{"formula": "inverse spinel Zn₂SnO₄", "sg": "Imma", "xc": "r2SCAN", "cell volume per atom [Å^3/atom]": 11.6}
{"formula": "gadolinium indium gallium oxide (Gd₂₄InGa₇O₄₈)", "sg": "Cm", "xc": "r2SCAN", "remark": "the magnetic order is undecided", "maximum local magnetic moment [μ_B]": 6.86, "spontaneous magnetization [T]": 0.00, "E(lowest non-FM order) − E(FM) [meV per magnetic atom]": -3}
{"formula": "Y9Ga5S21", "sg": "R3", "case": "(01-12) surface", "xc": "r2SCAN", "E_surf [J m-2]": 0.66}
{"formula": "hafnium zirconium arsenide (HfZrAs)", "sg": "Pnnm", "xc": "r2SCAN", "modulus of elasticity in shear [GPa]": 74, "Young modulus [GPa]": 189}
{"formula": "Ba₄GeAs₄", "sg": "P4̄3n", "xc": "r²SCAN+rVV10", "magnetization M [Bohr magnetons per atom]": 0.00}
{"formula": "manganese titanium oxide (Mn₂Ti₃O₈)", "sg": "C2/m", "case": "(100) facet", "xc": "r2SCAN", "E_surf [J m-2]": 0.67}
{"formula": "Mn-Ir compound MnIr₅", "sg": "Cmmm", "xc": "r2SCAN", "modulus of elasticity in shear [GPa]": 194, "Young modulus [GPa]": 481}
{"formula": "rubidium tungsten oxide (RbW₂O₆)", "sg": "R3m", "case": "(202̄5) facet", "xc": "r2SCAN", "remark": "perhaps lowered by a distortion", "E_surf [J m-2]": 0.66}
{"formula": "nickel titanium silicide (Ni₂TiSi)", "sg": "P6₃/mmc", "case": "(101̄2) facet, spin polarization neglected", "xc": "r2SCAN", "work function Φ [eV]": 4.12}
{"formula": "Ti₂CH", "sg": "R3̄m", "case": "(0001) facet", "xc": "r2SCAN", "E_surf [J m-2]": 1.35}
{"formula": "yttrium gallium selenide (Y₅GaSe₅)", "sg": "C2/m", "xc": "r²SCANh", "computed E_gap [eV]": 0.00}
{"formula": "Li₃GaGeO₅", "sg": "Pna2₁", "xc": "HSE06", "computed E_gap [eV]": 5.29}
{"formula": "MgZrN2", "sg": "R-3m", "xc": "HSE06 with spin-orbit coupling where it matters, over all directions", "effective mass of electrons [m_0]": 0.37}
{"formula": "Ta-Cr-Ru compound Ta₂CrRu", "sg": "Fm3̄m", "xc": "r2SCAN", "formation enthalpy [eV/atom]": -0.27}
{"formula": "Y-Cu compound Y₃Cu₁₁", "sg": "Immm", "case": "(031) facet", "xc": "r2SCAN", "E_surf [J m-2]": 1.44}
{"formula": "CdIBr", "sg": "R3m", "xc": "r²SCAN+rVV10", "cell volume per atom [Å^3/atom]": 32.3}
{"formula": "SrRuO3", "sg": "Pnma", "case": "(101) surface", "xc": "r2SCAN", "E_surf [J m-2]": 1.33}
{"formula": "BaSrO2", "sg": "R-3m", "xc": "r²SCANh", "computed minimum direct band gap [eV]": 3.80, "D_calc [g/cc]": 5.60, "energy above the lowest-energy combination of other phases [meV per atom]": 23}
{"formula": "lithium scandium oxide (Li₄Sc₂O₅)", "sg": "Cmmm", "xc": "r2SCAN", "cell volume per atom [Å^3/atom]": 10.2}
{"formula": "silver bismuth sulfide (AgBiS₂)", "sg": "R3̄m", "xc": "QSGW", "smallest direct gap from quasiparticle self-consistent GW [eV]": 1.95}
{"formula": "Li2TlBr5", "sg": "Cm", "xc": "r²SCAN+rVV10", "formation enthalpy [eV/atom]": -1.07}
{"formula": "scandium titanium nitride (ScTi₄N₆)", "sg": "Cmcm", "case": "(130) facet", "xc": "the study of adsorption in BEEF-vdW (on RPBE's structures)", "Bayesian error estimate σ for the adsorption energy of oxygen (BEEF-vdW) [eV]": 0.33}
{"formula": "Ni-Zn compound Ni₁₃Zn₃", "sg": "I4/mmm", "xc": "r2SCAN", "signed spin polarisation of the current (majority +, minority −) [%]": 69, "lowest plasma frequency ω_p along any direction [eV]": 4.65, "ω_p (maximum over directions) [eV]": 5.21, "product of bulk resistivity and electron mean free path [10⁻¹⁶ Ω m²]": 10.2, "ρλ along the best axis [10⁻¹⁶ Ω m²]": 9.1, "resistivity times electron mean free path along the axis where the product is largest [10⁻¹⁶ Ω m²]": 13.6}
{"formula": "Ni₅ZrO₄(BO₃)₂", "sg": "Pnma", "xc": "r²SCAN+U", "cell volume per atom [Å^3/atom]": 9.8}
{"formula": "A15 Mo3Sn", "sg": "Pm-3n", "case": "(210) surface", "xc": "PBEsol", "work function Φ [eV]": 4.40}
{"formula": "RhSiTe", "sg": "Pbca", "xc": "r2SCAN", "D_calc [g/cc]": 7.51, "energy above the lowest-energy combination of other phases [meV per atom]": 10, "cohesive energy [eV/atom]": 4.69}
{"formula": "YMoN2", "sg": "C2/m", "xc": "r2SCAN", "D_calc [g/cc]": 7.46, "energy above the lowest-energy combination of other phases [meV per atom]": 174, "cohesive energy [eV/atom]": 5.97, "electronic DOS g(E_F) [per eV per atom]": 0.17}
{"formula": "Na-Ba-Ca compound NaBaCa", "sg": "P4/nmm", "xc": "r²SCAN+rVV10", "computed E_gap [eV]": 0.00}
{"formula": "Y₃NTe₃", "sg": "P2₁/c", "xc": "r2SCAN", "bulk modulus B [GPa]": 53}
{"formula": "27R-SiC", "sg": "R3m", "case": "(01-12) surface", "measured": "SiC (phase not stated): mean surface energy 2.8 J/m² (ceramic)", "xc": "r2SCAN", "remark": "may be polar", "E_surf [J m-2]": 3.28}
{"formula": "Tl2WO4", "sg": "C2", "xc": "r2SCAN", "bulk modulus B [GPa]": 22}
{"formula": "Ag₂MgSiSe₄", "sg": "Pc", "case": "carriers: holes", "xc": "HSE06 with spin-orbit coupling where it matters, at 300 K", "hole density-of-states effective mass (HSE06) [m_0]": 1.74}